DFT results

Q: What does r2SCAN, without spin-orbit coupling, over all directions give for Ag₅SiO₄ (Pnnm, #58)?
A: The effective mass of electrons is 0.63 m₀.

Task: estimate the r2SCAN+rVV10 result for a (110)-oriented surface of Be₂SnSiP₄ (I4̄, #82).
Answer: semi-local DFT electron affinity (EA) 4.41 eV and semilocal ionization energy 5.55 eV

Task: estimate the r2SCAN meta-GGA result for hR24-WB3 (R-3m).
Answer: mean atomic volume 9.1 A^3/atom

Q: What does r2SCAN meta-GGA give for BaPdSi (P2₁3, #198)?
A: The crystallographic density Dx is 6.00 g/cc, the formation energy with respect to competing phases is -108 meV atom⁻¹, the atomization energy per atom is 4.41 eV per atom and the total density of states (TDOS) at EF is 0.22 per eV per atom.

Q: What does HSE06 hybrid DFT give for Ba₃Al₂O₆ (I4/mmm, #139)?
A: The calculated electronic band gap is 3.05 eV.

Q: What does HSE06 hybrid DFT give for BaHf₄N₆ (Cmcm, #63)?
A: The calculated electronic band gap is 1.25 eV.

Task: estimate the r2SCAN meta-GGA result for Sc₆Ru₇Ga₁₆ (Fm3̄m, #225).
Answer: ΔHf -0.56 eV per atom

Task: estimate the rev-vdW-DF2 result for Ne₆₃Cl (Fm3̄m, #225) (remark: the magnetic order is undecided).
Answer: total magnetic moment per atom 0.02 Bohr magnetons per atom